According to MACE-MPA-0 (machine-learned potential), a neutral O vacancy in CdGeTeO6 (P312) (27-atom cell, from the pure elements) has a formation energy of 2.56 eV.
According to PET-OMAD-S (machine-learned potential), As_i× in La8AsTe4S3 (R-3m, no. 166) (32-atom simulation cell, with respect to the elemental phases) has a formation energy of 1.33 eV.
According to MACE-MPA-0 (machine-learned potential), V_Al× (site 4 of 5) in Zn-Ga-Al compound ZnGa3Al12 (P4/mmm, no. 123) (32-atom simulation cell, with respect to the elemental phases) has a formation energy of 0.40 eV.
At the GGA-PBEsol level, a neutral Pd vacancy (site 5 of 5) in Pd12In3Sb (P4/mmm) (32-atom cell, from the pure elements) shows a formation energy of 1.11 eV.
According to LDA, O_i× in Rb3PoH (R-3m, no. 166) (35-atom simulation cell, with respect to the elemental phases) (remark: doubtful: it includes the strain energy of another functional's geometry) has a formation energy of -0.90 eV.
At the r²SCAN+SOC level, V_Ga× (site 2 of 3) in Ba2ZnGa4Ge3 (barium zinc gallium germanide) (P-4m2, no. 115) (30-atom simulation cell, with respect to the elemental phases) shows a formation energy of 0.06 eV.
At the LDA level, N_i× in ordered In0.6Ga0.4N (Cm, no. 8) (30-atom simulation cell, with respect to the elemental phases) (remark: doubtful: it includes the strain energy of another functional's geometry) shows a formation energy of 2.44 eV.
According to GGA-PBEsol, Pt_i× in PdPtGe (palladium platinum germanide) (P63mc, no. 186) (36-atom simulation cell, with respect to the elemental phases) has a formation energy of 2.23 eV.
At the r²SCAN level, V_P× in InB4N4P (R3m, no. 160) (40-atom simulation cell, with respect to the elemental phases) shows a formation energy of 2.34 eV.
According to LDA, V_Se× (next to 2 Cd and 2 Zn) in Cd3ZnSe2Te2 (Amm2, no. 38) (32-atom simulation cell, with respect to the elemental phases) (remark: doubtful: it includes the strain energy of another functional's geometry) has a formation energy of 3.08 eV.
At the r²SCAN+rVV10 level, N_i× in Sr-Au-In compound Sr2AuIn7 (P4mm, no. 99) (30-atom simulation cell, with respect to the elemental phases) (remark: doubtful: it includes the strain energy of another functional's geometry) shows a formation energy of 0.55 eV.
According to LDA, V_Zn× (site 1 of 4) in Mg-Sc-Zn compound Mg3ScZn8 (P3m1, no. 156) (36-atom simulation cell, with respect to the elemental phases) (remark: doubtful: it includes the strain energy of another functional's geometry) has a formation energy of 0.92 eV.
According to LDA, N_i× in Mg-Au-Cu compound MgAuCu2 (P4/mmm, no. 123) (32-atom simulation cell, with respect to the elemental phases) (remark: doubtful: it includes the strain energy of another functional's geometry) has a formation energy of -0.43 eV.
According to r²SCAN+SOC, a neutral Ba vacancy in BaAuZn2Ge (I4mm) (25-atom cell, from the pure elements) (remark: doubtful: it includes the strain energy of another functional's geometry) has a formation energy of 3.47 eV.
At the r²SCAN level, V_Ca× in Ca3SiO5 (C3S) (P63mc, no. 186) (36-atom simulation cell, with respect to the elemental phases) shows a formation energy of 7.91 eV.
At the GGA-PBEsol level, As_Se× in La4As3Se (P2/c, no. 13) (32-atom simulation cell, with respect to the elemental phases) shows a formation energy of 1.21 eV.